ordered Mo0.25W0.75Se3 (space group R-3, No. 148) by PBEsol -> mean atomic volume 21.5 Å³ per atom
AlBNP (space group Pmm2), -3% biaxial strain in the (010) plane by r²SCAN -> minimum optical phonon frequency ω_min at the Γ point (imaginary modes negative) 282.7 1/cm
Sr2SCl2 (space group R-3m, No. 166) by r2SCAN+D3(BJ) -> minimum optical phonon frequency ω_min at the Γ point (imaginary modes negative) 70.74 1/cm
Ir3Zn (space group Cmmm, No. 65) by rVV10 -> mean atomic volume 14.9 Å³ per atom
WRu2Ni (space group I4/mmm) by HSE06 -> enthalpy of formation 0.09 eV per atom
ZnInGaS4 (space group I-4) by HSE06 -> m_e* 0.22 m0
Mn2OsSi (space group F-43m, No. 216) by PBEsol (remark: not the ground state) -> mean atomic volume 11.8 Å³ per atom
LaMo2Ga2C (space group P4/mmm, No. 123) by vdW-DF3-opt2 -> D(E) averaged from about 0.2 eV below to about 0.2 eV above E_F 0.475 states/eV per atom
Al3B4N7 (space group R3m, No. 160), pressurized to 5 GPa by PBEsol -> mean atomic volume 7.7 Å³ per atom
A15 Mo3Ga (space group Pm-3n, No. 223) by PBEsol -> D(E) averaged from about 0.4 eV below to about 0.4 eV above E_F 0.430 states/eV per atom, arithmetic mean of the Voigt and Reuss shear moduli 127.5 GPa, Young's modulus (Voigt–Reuss–Hill average) 326.8 GPa, elastic modulus C11 462.5 GPa, elastic modulus C12 142.9 GPa, elastic modulus C44 109.6 GPa
RbAgSeTe2 (space group C2/c, No. 15) by MACE-MPA-0 (machine-learned potential) -> bulk modulus B 23 GPa
Rb4HClBr2 (space group P2/m, No. 10), -3% strain applied along the [001] axis by PBEsol -> minimum optical phonon frequency ω_min at the Γ point (imaginary modes negative) 33.14 1/cm
K2NaInF6 (space group I4/m, No. 87) by revPBE0 -> calculated bandgap energy 8.44 eV
Rb2CuAuC4 (space group Pmmm), at 0.5 GPa by MACE-MPA-0 (machine-learned potential) -> mean atomic volume 24.5 Å³ per atom
tetragonal GeO2, +0.8% strain applied along the [001] axis by PBEsol+D3(BJ) -> strain energy per atom 0.814 meV/atom, uniaxial stress (tension positive) 3.437 GPa
ordered BaZr0.5Ti0.5O3 (space group Fm-3m, No. 225), +0.75% strain applied along the [111] axis by GLLB-SC -> calculated minimum direct band gap 4.646 eV
SnGeTiO6 (space group P312, No. 149), lattice fixed to that of SnGeSiO6 by evGW0@r2SCAN -> calculated bandgap energy 5.60 eV
B1 ScS by r²SCAN -> D(E) averaged from about 0.4 eV below to about 0.4 eV above E_F 0.520 states/eV per atom
BaCaSnF8 (space group Cm, No. 8) by MS1 -> m_e* 0.81 m0
ordered Si0.5Ge0.5 (space group P-4m2, No. 115) by HSE06 -> calculated bandgap energy 0.98 eV [experiment: Si0.5Ge0.5 (alloy, amorphous): optical gap = 1.45 eV (film, hydrogenated a-Si,Ge:H, about 50 at.% Ge, glow discharge, Tauc plot)]
Ca2BiNbO6 (space group C2/m, No. 12) by MACE-MPA-0 (machine-learned potential) -> mean atomic volume 14.4 Å³ per atom
ZrCu2Ge (space group Fm-3m, No. 225) by PET-OMAD-S (machine-learned potential) -> elastic modulus C11 94.55 GPa, elastic modulus C12 135.9 GPa, elastic modulus C44 1.57 GPa
ReNi5 (space group Cmmm, No. 65) by PBEsol -> elastic-constant Debye temperature T_D 461.7 K
ordered ZnS0.5Se0.5 (space group Pmc21, No. 26) by r²SCAN -> unit cell dimension a 3.903 Å, lattice parameter b 6.758 Å, c lattice constant 6.406 Å, density ρ 4.752 g/cm^3, average nearest-neighbour interatomic distance 2.366 Å